Relaxed structures from a DFT study of Bi on Sb's site in Al4Sb3As (P-43m)

They can include metastable forms and reference structures, such as a clean host or a free molecule. Learned potentials proposed many of the starting structures, and made any amorphous part.

A periodic cell (Al24As6BiSb17), relaxed in r2SCAN+rVV10:
48
Lattice="-6.0351 -6.0351 6.0351 -6.0351 6.0351 6.0351 -6.0351 0 -12.0703" pbc="T T T"
Al -7.503 1.407 -7.453
Sb -9.048 -3.018 -6.046
As -6.034 -0.018 -6.023
Sb -9.056 3.015 -6.038
Al -10.596 -4.623 -4.624
Al -7.481 -1.461 -4.582
Al -4.587 1.442 -4.589
Al -10.626 1.45 -4.591
Bi -12.072 -3.018 -3.023
Sb -6.035 -3.018 -3.008
Sb -9.044 0.007 -3.024
Sb -3.017 -0.009 -3.022
Sb -12.072 3.017 -3.024
Al -13.512 1.449 -1.454
Al -10.596 -1.415 -1.415
Al -4.588 -1.446 -1.442
Al -7.475 1.451 -1.449
Al -10.625 4.582 -1.449
Sb -9.046 -3.022 0.007
As -12.072 0.014 0.009
As -6.035 0.001 -0.002
Sb -9.052 3.016 -0.004
Al -13.51 -1.455 1.438
Al -7.479 -1.447 1.446
Al -4.585 1.444 1.442
Al -7.482 4.589 1.435
Al -10.625 1.458 1.451
Sb -12.067 -3.019 3.011
Sb -6.041 -3.02 3.016
Sb -15.08 -0.017 3.015
Sb -9.053 0.002 3.01
Sb -3.022 -0.017 3.011
Sb -6.037 3.016 2.998
Al -7.48 -4.597 4.583
Al -4.595 -1.453 4.586
Al -10.625 -1.445 4.58
Al -13.518 1.444 4.586
Al -7.482 1.456 4.574
Al -4.586 4.575 4.571
Sb -9.059 -3.024 6.018
As -12.07 0.001 6.029
As -6.033 0.016 6.015
Sb -9.053 3.014 6.031
As -6.033 6.019 6.015
Al -7.507 -1.416 7.437
Al -10.629 1.452 7.478
Al -7.479 4.583 7.472
Sb -9.057 0.006 9.046

A periodic cell (Al48As12BiSb35), relaxed in r2SCAN+rVV10:
96
Lattice="6.0351 12.0703 6.0351 6.0351 6.0351 -12.0703 -6.0351 12.0703 -6.0351" pbc="T T T"
Sb 0.001 15.086 -15.088
Al 1.447 16.655 -13.518
As 0.001 12.068 -12.07
Sb 3.019 15.089 -12.07
As 0.003 18.09 -12.055
Sb 3.026 21.122 -12.06
Al 4.561 10.654 -10.657
Al 1.446 13.521 -10.624
Al -1.451 16.649 -10.615
Al 4.588 16.658 -10.623
Al 1.448 19.552 -10.62
Al 4.592 22.694 -10.619
Bi 6.037 9.053 -9.053
Sb -3.015 12.069 -9.056
Sb 3.012 12.078 -9.051
Sb 0.004 15.087 -9.052
Sb 6.036 15.09 -9.053
Sb 3.019 18.105 -9.053
Sb 0.001 21.121 -9.051
Sb 6.035 21.122 -9.053
Sb 3.018 24.14 -9.051
Al 1.449 10.619 -7.485
Al -1.44 13.514 -7.489
Al 4.589 13.521 -7.482
Al 1.451 16.657 -7.482
Al 7.484 16.658 -7.482
Al 4.589 19.552 -7.483
Al 1.449 22.691 -7.482
Al 7.48 22.692 -7.487
Al 4.588 25.586 -7.483
Al 4.561 7.447 -7.449
Al 7.511 10.657 -7.448
As 0 6.034 -6.032
Sb -3.015 9.05 -6.036
Sb 3.013 9.053 -6.027
As 0.004 12.068 -6.036
As 6.035 12.083 -6.02
Sb -3.006 15.088 -6.046
Sb 3.019 15.088 -6.034
Sb 9.054 15.089 -6.036
As 0.001 18.102 -6.035
As 6.036 18.104 -6.034
Sb 3.019 21.121 -6.036
Sb 9.046 21.12 -6.045
Sb 3.018 27.154 -6.035
Al 1.446 7.481 -4.582
Al -1.441 10.618 -4.591
Al 4.589 10.622 -4.583
Al -4.558 13.483 -4.623
Al 1.45 13.517 -4.588
Al 7.486 13.527 -4.578
Al -1.446 16.656 -4.587
Al 4.588 16.657 -4.587
Al 10.625 16.654 -4.588
Al 1.45 19.55 -4.59
Al 7.483 19.552 -4.586
Al 4.588 22.691 -4.59
Sb 3.018 6.035 -3.016
Sb 0.002 9.054 -3.018
Sb -3.008 12.059 -3.017
Sb 3.017 12.069 -3.016
Sb 0.002 15.086 -3.019
Sb 6.031 15.089 -3.013
Sb -3.008 18.115 -3.019
Sb 3.018 18.104 -3.018
Sb 9.045 18.093 -3.019
Sb 0.002 21.121 -3.025
Sb 6.035 21.121 -3.019
Al -1.45 7.489 -1.455
Al 1.453 22.684 -1.458
Al 1.448 4.585 -1.45
Al 4.587 7.482 -1.445
Al 1.447 10.623 -1.446
Al -1.447 13.519 -1.449
Al 4.585 13.516 -1.445
Al 1.448 16.657 -1.449
Al 7.478 16.653 -1.443
Al -1.441 19.558 -1.448
Al 4.588 19.551 -1.448
As 0.003 6.046 -0.013
Sb 3.018 9.054 0
As 0 12.071 0.001
As 6.036 12.068 -0.001
Sb 3.016 15.088 0
As 0.002 18.105 0
As 0.001 24.125 -0.015
Al 1.448 7.485 1.448
Al 4.588 10.622 1.446
Al 1.448 13.518 1.448
Al 7.483 13.516 1.447
Al 4.586 16.656 1.447
Al 1.45 19.553 1.447
Sb 3.017 12.068 3.015
Sb 6.035 15.087 3.015
Sb 3.017 18.104 3.016
Al 4.588 13.516 4.584

A periodic cell (Al24As6BiSb17), relaxed in HSE06:
48
Lattice="-6.0351 -6.0351 6.0351 -6.0351 6.0351 6.0351 -6.0351 0 -12.0703" pbc="T T T"
Al -7.507 1.409 -7.456
Sb -9.048 -3.018 -6.046
As -6.034 -0.019 -6.023
Sb -9.056 3.016 -6.038
Al -10.593 -4.621 -4.621
Al -7.484 -1.464 -4.579
Al -4.583 1.445 -4.585
Al -10.622 1.453 -4.588
Bi -12.072 -3.018 -3.023
Sb -6.034 -3.018 -3.007
Sb -9.044 0.007 -3.024
Sb -3.017 -0.009 -3.022
Sb -12.072 3.017 -3.024
Al -13.515 1.452 -1.457
Al -7.479 1.454 -1.453
Al -10.621 4.579 -1.452
Al -10.592 -1.418 -1.419
Al -4.584 -1.449 -1.446
Sb -9.046 -3.022 0.007
As -12.072 0.014 0.009
As -6.035 0.001 -0.002
Sb -9.052 3.016 -0.004
Al -13.514 -1.458 1.442
Al -7.482 -1.45 1.45
Al -4.581 1.446 1.445
Al -7.485 4.586 1.438
Al -10.621 1.461 1.455
Sb -12.067 -3.019 3.011
Sb -6.041 -3.02 3.016
Sb -15.08 -0.016 3.015
Sb -9.053 0.002 3.01
Sb -3.023 -0.017 3.011
Sb -6.037 3.016 2.998
Al -7.483 -4.594 4.579
Al -4.592 -1.456 4.583
Al -10.622 -1.449 4.576
Al -13.522 1.446 4.583
Al -7.485 1.459 4.57
Al -4.582 4.572 4.567
Sb -9.059 -3.024 6.018
As -12.07 0.001 6.03
As -6.033 0.016 6.015
Sb -9.053 3.015 6.031
As -6.033 6.019 6.015
Al -7.511 -1.419 7.441
Al -10.626 1.455 7.481
Al -7.482 4.58 7.475
Sb -9.057 0.006 9.046

A periodic cell (Al24As6BiSb17), relaxed in DD-RSH-CAM:
48
Lattice="-6.0351 -6.0351 6.0351 -6.0351 6.0351 6.0351 -6.0351 0 -12.0703" pbc="T T T"
Al -7.506 1.409 -7.456
Sb -9.048 -3.018 -6.046
As -6.034 -0.018 -6.023
Sb -9.056 3.016 -6.038
Al -10.594 -4.621 -4.622
Al -7.484 -1.463 -4.58
Al -4.584 1.444 -4.586
Al -10.623 1.452 -4.588
Bi -12.072 -3.018 -3.023
Sb -6.034 -3.018 -3.007
Sb -9.044 0.007 -3.024
Sb -3.017 -0.009 -3.022
Sb -12.072 3.017 -3.024
Al -13.515 1.451 -1.456
Al -7.478 1.453 -1.452
Al -10.622 4.58 -1.451
Al -10.593 -1.417 -1.418
Al -4.585 -1.449 -1.445
Sb -9.046 -3.022 0.007
As -12.072 0.014 0.009
As -6.035 0.001 -0.002
Sb -9.052 3.016 -0.004
Al -13.513 -1.458 1.441
Al -7.481 -1.449 1.449
Al -4.582 1.446 1.444
Al -7.484 4.587 1.438
Al -10.622 1.46 1.454
Sb -12.067 -3.019 3.011
Sb -6.041 -3.02 3.016
Sb -15.08 -0.016 3.015
Sb -9.053 0.002 3.01
Sb -3.022 -0.016 3.011
Sb -6.037 3.016 2.998
Al -7.482 -4.595 4.58
Al -4.592 -1.456 4.583
Al -10.623 -1.448 4.577
Al -13.521 1.446 4.584
Al -7.484 1.458 4.571
Al -4.583 4.573 4.568
Sb -9.059 -3.024 6.018
As -12.07 0.001 6.03
As -6.033 0.016 6.015
Sb -9.053 3.015 6.031
As -6.033 6.019 6.015
Al -7.51 -1.419 7.44
Al -10.627 1.454 7.481
Al -7.481 4.581 7.475
Sb -9.057 0.006 9.046
